Simulation summary

When a neutral Cr-on-P antisite defect (9-fold site) in uranium chromium phosphide UCr₆P₄ [P-6m2, No. 187] (33-site supercell) is calculated with BEEF-vdW, the D(E) averaged from about 0.4 eV below to about 0.4 eV above EF is 1.185 states/eV per atom.

When Cl substituting for S in Sc2BiS [R-3m] (1 in 7) is calculated with r²SCAN-L, the D(E) averaged from about 0.4 eV below to about 0.4 eV above EF is 0.504 states/eV per atom.

When Ta2Ni4AlGe5 [I4/mmm] is calculated with hybrid DFT (HSE06), the D(E) averaged from about 0.4 eV below to about 0.4 eV above EF is 0.354 states/eV per atom.

When Zr incorporated on the Ca sublattice in Ca₂CuO₃ (dicalcium cuprate) [Immm, No. 71] (1 of 10 replaced) is calculated with HISS, the D(E) averaged from about 0.4 eV below to about 0.4 eV above EF is 0.151 states/eV per atom.

When a neutral Cr-on-Al antisite in La3CrAl3Ge2 [P31m] (27-atom cell) is calculated with DFT (r2SCAN), the D(E) averaged from about 0.4 eV below to about 0.4 eV above EF is 0.345 states/eV per atom, the spin polarisation near the Fermi level is -12.71 %, the total spin moment per cell is 13.43 μB and the maximum site-projected spin moment is 3.916 μB.

When a neutral Sc vacancy in Sc2HfS4 [Cmmm] (28-atom cell) is calculated with DFT (PBEsol), the D(E) averaged from about 0.4 eV below to about 0.4 eV above EF is 0.327 states/eV per atom.

We ran DFT (PBEsol) on Se incorporated on the As sublattice in Sc₃AsTe₃ [P2₁/m, No. 11] (1 of 4 replaced) and found that its D(E) averaged from about 0.4 eV below to about 0.4 eV above EF is 0.277 states/eV per atom.

When Sc incorporated on the Lu sublattice in intermetallic LuCuIn [P31m, No. 157] (1 of 9 replaced) is calculated with r²SCAN+rVV10, the D(E) averaged from about 0.4 eV below to about 0.4 eV above EF is 0.369 states/eV per atom.

When WNbSi₃C₅ [P3m1, No. 156] is calculated with hybrid DFT (HSE06), the D(E) averaged from about 0.4 eV below to about 0.4 eV above EF is 0.224 states/eV per atom.

When Ru4CoNi3 [Imm2] is calculated with DFT (r2SCAN), the D(E) averaged from about 0.4 eV below to about 0.4 eV above EF is 1.194 states/eV per atom, the spin polarisation near the Fermi level is 5.55 % and the maximum site-projected spin moment is 1.778 μB.

When the tantalum ruthenium silicide TaRuSi [Pnma, No. 62] is calculated with r²SCAN+SOC, the D(E) averaged from about 0.4 eV below to about 0.4 eV above EF is 0.560 states/eV per atom.

We ran DFT (r2SCAN) on Pt substituting for Pd in Y2PdAu3Al4 [P-4m2] (1 in 4) and found that its D(E) averaged from about 0.4 eV below to about 0.4 eV above EF is 0.437 states/eV per atom.

We ran DFT (r2SCAN) on Bi incorporated on the Sn sublattice in intermetallic HfCuSn [I4/mmm, No. 139] (1 of 10 replaced) and found that its D(E) averaged from about 0.4 eV below to about 0.4 eV above EF is 0.322 states/eV per atom.

We ran hybrid DFT (HSE06) on a neutral Ta vacancy (next to 2 Ir and 6 Mo) in intermetallic Ta₄Mo₃Ir [Pmmm, No. 47] (32-site supercell) and found that its D(E) averaged from about 0.4 eV below to about 0.4 eV above EF is 0.494 states/eV per atom.

We ran DFT (LDA) on Zn incorporated on the In sublattice (next to 3 S and 3 Se) in In₄Se₃S₂ [C2/m, No. 12] (1 of 12 replaced) and found that its D(E) averaged from about 0.4 eV below to about 0.4 eV above EF is 0.224 states/eV per atom.

When ZnIn2 [Fm-3m] is calculated with DFT (PBEsol) (remark: doubtful), the D(E) averaged from about 0.4 eV below to about 0.4 eV above EF is 0.317 states/eV per atom.

We ran DFT (PBEsol) on a neutral Ba-on-Ca antisite defect in intermetallic Ba₅Ca [Amm2, No. 38] (36-site supercell) and found that its D(E) averaged from about 0.4 eV below to about 0.4 eV above EF is 1.614 states/eV per atom.

When Sc₄AsBi₃ [Cmmm, No. 65] is calculated with DFT (PBEsol), the D(E) averaged from about 0.4 eV below to about 0.4 eV above EF is 0.259 states/eV per atom.

We ran MS-B86bl on Ge incorporated on the Pd sublattice (site 1 of 2) in D022 Pd₃Nb [I4/mmm, No. 139] (doped with 6.67% germanium) and found that its D(E) averaged from about 0.4 eV below to about 0.4 eV above EF is 0.533 states/eV per atom.

When In substituting for Ni in Ni3Si [Pm-3m] (1 in 24) is calculated with hybrid DFT (HSE06), the D(E) averaged from about 0.4 eV below to about 0.4 eV above EF is 0.281 states/eV per atom.

When a neutral N vacancy (6-fold site) in zirconium nitride Zr₄N₅ [C2/m, No. 12] (27-site supercell) is calculated with HISS, the D(E) averaged from about 0.4 eV below to about 0.4 eV above EF is 0.210 states/eV per atom.

We ran HISS on a neutral Ti vacancy in Ti3Co2Al3 [P-62m] (24-atom cell) and found that its D(E) averaged from about 0.4 eV below to about 0.4 eV above EF is 0.421 states/eV per atom.

We ran DFT (PBEsol) on intermetallic Mg₅Pt₆In [Immm, No. 71] and found that its D(E) averaged from about 0.4 eV below to about 0.4 eV above EF is 0.223 states/eV per atom, its G_Hill is 70.93 GPa, its E_Hill is 182.9 GPa, its isotropic Poisson ratio (VRH) is 0.289, its longitudinal wave speed cL in a polycrystal is 4.387 km s⁻¹ and its aggregate shear-wave velocity VS is 2.389 km s⁻¹.

When Ga incorporated on the Si sublattice in lanthanum gold silicide LaAu₆Si₂ [P4/mmm, No. 123] (1 of 8 replaced) is calculated with DFT (PBEsol), the D(E) averaged from about 0.4 eV below to about 0.4 eV above EF is 0.331 states/eV per atom.